DFT results

Within r2SCAN+rVV10, a single Cu adatom at a close-packed step on Cu(100) with W in every other edge site (remark: this method missed its lab check on barriers; the added element's arrangement is assumed) is found to have an energy barrier for adatom hops across the upper terrace of 0.653 eV, a ledge diffusion barrier, hopping at the foot of the step of 0.292 eV, an energy barrier for an adatom at the upper step edge to hop down to the lower terrace of 0.653 eV, an additional step-edge barrier for hopping down, taken as descent saddle energy minus terrace saddle energy of -0.230 eV, a downhill exchange barrier at the step, from the upper edge of 0.183 eV and an ES barrier for descent by exchange, E_saddle(step) − E_saddle(terrace) of -0.700 eV.